Calculated properties

Li interstitial in a-TeO2, charge +1, mean over cells | r2SCAN meta-GGA (remark: a learned potential made the glass) | Bader charge of Li (at the start of migration) 0.90 e | net spin moment (at the start of migration) 0.0 μB | distance from Li to its nearest atom (at the start of migration) 1.85 Å | strain energy of the glass (at the start of migration) 0.78 eV
MoN (molybdenum mononitride) [Pnma, No. 62], Li_Mo center | r2SCAN meta-GGA | Bader charge of Li 0.88 e | magnetic moment of Li 0 μB | relaxation volume -3.7 Å³ | shortest Li-N distance 2.12 Å | shortest Li-Mo distance 2.73 Å
VN (vanadium nitride) [P-6m2, No. 187], lithium interstitial migration | r2SCAN meta-GGA (remark: a structure wasn't relaxed in its final electronic state) | Bader charge of Li (in the lowest state) 0.75 e | magnetic moment of Li (in the lowest state) 0 μB | relaxation volume (in the lowest state) 6.3 Å³ | shortest Li-N distance (in the lowest state) 1.66 Å | shortest Li-V distance (in the lowest state) 2.13 Å
Ni2Si [Pnma], Li migration by the interstitial mechanism, axes b < a < c | r2SCAN meta-GGA | Bader charge of Li (at the transition state) 0.79 e | magnetic moment of Li (at the transition state) 0 μB | relaxation volume (at the transition state) 13.6 Å³ | shortest Li-Ni distance (at the transition state) 1.93 Å | shortest Li-Si distance (at the transition state) 2.09 Å
Li on W's site in amorphous Ta40W35Si25, mean over sites | r2SCAN meta-GGA (remark: a learned potential made the glass) | Bader charge of Li 0.82 e | Bader volume of Li 2.9 Å³ | magnetic moment of Li 0 μB | distance from Li to its nearest atom 2.40 Å